Q: What does r2SCAN give for CrRu<sub>2</sub>Rh<sub>6</sub> (space group C2/m) ((001) biaxial strain, ε = +1.2%)?
A: The volume is 13.7 Å^3/atom.